First-principles data

[r2SCAN+rVV10] a free-standing (100) film of 8 cation layers cut from tetragonal (P42/nmc) ZrO2, indexed on a 3.6 × 3.6 × 5.2 Å cell, with 1 × (O replaced by 2 Cl) on each face per 37 Å² cell (remark: not checked against measurements): surface energy (mean of both faces, relative to the crystal and free HCl and H2O at 0 K) = 0.67 J/m2, energy relative to the bulk monoclinic (P21/c) phase and free HCl and H2O at 0 K = 256.5 meV per cation, energy of the crystal that it was cut from relative to the bulk monoclinic (P21/c) phase = 60.9 meV per cation, magnitude of the difference between its faces' vacuum levels = 0.02 eV
[LDA on r2SCAN+rVV10 geometries] freestanding (110)-oriented monoclinic Hf0.5Zr0.5O2 (P21/c) thin film with a thickness of 8 cation layers, Hf and Zr in alternate planes, with 4 H2O taken up on each face per 38 Å² cell (remark: the same calculation in r2SCAN+rVV10 missed its lab check): surface energy (mean of both faces, relative to the crystal and free H2O at 0 K) = -1.13 J/m2, energy change from the bare film (per H2O taken up, negative if favorable) = -1.651 eV